First-principles data

compound, system, method, remark, vibrational frequency in the harmonic approximation [cm^-1]
α-cristobalite SiO2(101) with 4.9 single silanols per nm², "band of the torsion of OH bonded to Si (mixed with the bend of OH bonded to Ta; the higher in wavenumber of 2 such; one mode per cell) at the reacting site before the step Ta-O-H* + HfCl4 → Ta-O-HfCl3* + HCl (earlier: TaCl5 binds at O-H and loses Cl as HCl, then H2O replaces the grafted group's Cl with OH, releasing HCl (four times)), 1.6 nm² cell", rev-vdW-DF2, such values missed their lab check in r2SCAN+rVV10, 957